{"compound": "Y₂Fe₃Ga₉", "space_group": "Cmcm, no. 63", "method": "DFT (r2SCAN)", "electric field gradient (EFG) Vzz at yttrium nuclei [×10²¹ V/m²]": 2.05, "Y-site field-gradient asymmetry parameter": 0.61}
{"compound": "Ra₂AmSbO₆", "space_group": "R3̄m, no. 166", "method": "DFT (r2SCAN)", "Am 6d PDOS per atom integrated over occupied states": 1.5, "VBM-referenced center of mass of the occupied Am 6d partial DOS [eV]": -5.00, "Am 5f PDOS per atom integrated over occupied states": 6.3, "VBM-referenced center of mass of the occupied Am 5f partial DOS [eV]": -0.87, "Sb 5s PDOS per atom integrated over occupied states": 0.7, "VBM-referenced center of mass of the occupied Sb 5s partial DOS [eV]": -9.39}
{"compound": "TiSn₂V₂S₆", "space_group": "C2/m, no. 12", "method": "DFT (r2SCAN)", "(ρλ)_max (worst transport axis) [×10⁻¹⁶ Ω m²]": 188}
{"compound": "SnN₂I₂", "space_group": "C2/m, no. 12", "method": "r2SCAN+rVV10", "electric field gradient (EFG) Vzz at tin nuclei [×10²¹ V/m²]": 0.51, "Sn-site field-gradient asymmetry parameter": 0.11, "electric field gradient (EFG) Vzz at nitrogen nuclei [×10²¹ V/m²]": -11.5, "N-site field-gradient asymmetry parameter": 0.00, "unsigned quadrupole coupling constant (QCC) of N [MHz]": 5.68, "highest N NQR frequency [MHz]": 4.27}
{"compound": "Ti₃C₂O", "space_group": "C2/m, no. 12", "method": "DFT (r2SCAN)", "mean atoms-in-molecules (AIM) basin volume for Ti [Å^3]": 8.0, "mean atoms-in-molecules (AIM) basin volume for C [Å^3]": 12.5, "mean atoms-in-molecules (AIM) basin volume for O [Å^3]": 11.1}
{"compound": "SrLaPt₂", "space_group": "Amm2, no. 38", "method": "DFT (r2SCAN)", "distance between nearest platinum atoms [angstrom]": 2.92, "minimum lanthanum–platinum bond distance d_min [angstrom]": 3.08, "minimum strontium–platinum bond distance d_min [angstrom]": 3.09}
{"compound": "Ru₂AlP", "space_group": "Cmcm, no. 63", "method": "DFT (r2SCAN)", "unscreened plasma frequency [eV]": 3.67, "square root of the mean-square Fermi velocity [×10⁵ m/s]": 5.24, "ρ0 × λ [×10⁻¹⁶ Ω m²]": 20.5, "minimum plasma frequency [eV]": 3.42, "ħω_p (max) [eV]": 4.07, "ρλ along the most favorable axis [×10⁻¹⁶ Ω m²]": 17.7}
{"compound": "Cs₆IBr₅", "space_group": "C2/m, no. 12", "method": "r2SCAN+SOC", "spin splitting of the valence band [meV]": 0.00, "spin-splitting parameter α of the valence band [eV Å]": 0.00, "spin-orbit-induced spin splitting in the conduction band [meV]": 0.00, "spin-splitting coefficient αCB [eV Å]": 0.00}
{"compound": "TlNbOCl₄", "space_group": "Pbca, no. 61", "method": "r2SCAN+rVV10", "formation enthalpy [eV atom⁻¹]": -1.8}
{"compound": "Mn₃In₂Br₈", "space_group": "C2/m, no. 12", "method": "r2SCAN+U+rVV10 shifted to the HSE06 gap", "refractive index at 589 nm for light polarized along b": 2.07, "n at 589 nm along the indicatrix axis 5° from the crystallographic c axis": 2.09, "n (λ = 589 nm, E nearly ⊥ bc)": 2.17}
{"compound": "LaPt₃Si", "space_group": "I4mm, no. 107", "method": "DFT (r2SCAN)", "ratio of absorption cross-section to particle volume for a small sphere suspended in water at wavelengths of 400 to 700 nm [μm²/μm³]": 15, "ratio of absorption cross-section to particle volume for a small sphere suspended in water at wavelengths of 700 to 1350 nm [μm²/μm³]": 5.4}
{"compound": "Cs₆AgAu₂Br₃", "space_group": "C2/m, no. 12", "method": "r2SCAN+rVV10", "calculated minimum direct band gap [eV]": 1.98, "calculated band gap including spin-orbit coupling [eV]": 1.94}
{"compound": "Y₂PdGeSi", "space_group": "C2/m, no. 12", "method": "DFT (r2SCAN)", "Ge 4p PDOS per atom integrated over occupied states": 3.1, "occupied Ge 4p band center relative to the Fermi level [eV]": -2.57, "Si 3p PDOS per atom integrated over occupied states": 3.0, "occupied Si 3p band center relative to the Fermi level [eV]": -3.10}
{"compound": "ScPt₆Sn", "space_group": "P4/mmm, no. 123", "method": "DFT (r2SCAN)", "reflectivity (450 nm) [%]": 66, "reflectivity (550 nm) [%]": 56, "reflectivity (633 nm) [%]": 58, "reflectivity (650 nm) [%]": 59}
{"compound": "Sr₂PaP₃", "space_group": "C2/m, no. 12", "method": "r2SCAN+rVV10", "V/N [Å3/atom]": 27}
{"compound": "La₂Au₄GeSi₃", "space_group": "P4̄m2, no. 115", "method": "DFT (r2SCAN)", "La 5d PDOS per atom integrated over occupied states": 2.2, "occupied La 5d band center relative to the Fermi level [eV]": -2.85, "La 4f PDOS per atom integrated over occupied states": 0.2, "occupied La 4f band center relative to the Fermi level [eV]": -2.03, "Au 5d PDOS per atom integrated over occupied states": 9.5, "occupied Au 5d band center relative to the Fermi level [eV]": -5.65}
{"compound": "SrAuAl3", "space_group": "I4mm", "method": "DFT (r2SCAN)", "bulk elastic modulus [GPa]": 74}
{"compound": "CaCo₄Sn₂Ge₄", "space_group": "I4̄2m, no. 121", "method": "DFT (r2SCAN)", "stiffness coefficient c11 [GPa]": 244, "stiffness coefficient c12 [GPa]": 48.4, "stiffness coefficient c13 [GPa]": 79.0, "stiffness coefficient c33 [GPa]": 227, "stiffness coefficient c44 [GPa]": 80.9, "stiffness coefficient c66 [GPa]": 41.4}
{"compound": "CsAtCl6", "space_group": "R-3m", "method": "r2SCAN+rVV10 shifted to the HSE06 gap", "long-wavelength index of refraction": 2.10, "ε∞": 4.43, "589 nm refractive index": 2.25, "Δn (long-wavelength limit)": 0.070, "optical birefringence at 589 nm": 0.086, "Abbe number Vd": 9.2}
{"compound": "Mg₂Rh₅BeB₂", "space_group": "P4/mbm, no. 127", "method": "DFT (r2SCAN)", "shear modulus G [GPa]": 97.3, "Young's modulus (Y) [GPa]": 251, "Poisson coefficient": 0.29, "mass density [g/cm3]": 8.23, "bulk modulus (K) [GPa]": 199, "A^U": 0.31}
{"compound": "Rh₃CuB₂", "space_group": "Ibam, no. 72", "method": "DFT (r2SCAN)", "reflectivity (450 nm) [%]": 46, "reflectivity (550 nm) [%]": 51, "reflectivity (633 nm) [%]": 56, "reflectivity (650 nm) [%]": 57}
{"compound": "C₁₂H₁₀Dy₂O₁₆", "space_group": "P1̄, no. 2", "method": "r2SCAN+rVV10", "energy spacing of the two uppermost valence bands [eV]": 0.00}
{"compound": "Ho₂Fe₂Si₂C", "space_group": "C2/m, no. 12", "method": "DFT (r2SCAN)", "(ρλ)_max (worst transport axis) [×10⁻¹⁶ Ω m²]": 68.3}
{"compound": "TaNiAu₂", "space_group": "P4mm, no. 99", "method": "DFT (r2SCAN)", "electric field gradient (EFG) Vzz at tantalum nuclei [×10²¹ V/m²]": 10.8, "Ta-site field-gradient asymmetry parameter": 0.00, "unsigned quadrupole coupling constant (QCC) of Ta [MHz]": 824, "highest Ta NQR frequency [MHz]": 177, "electric field gradient (EFG) Vzz at nickel nuclei [×10²¹ V/m²]": -1.22, "Ni-site field-gradient asymmetry parameter": 0.00}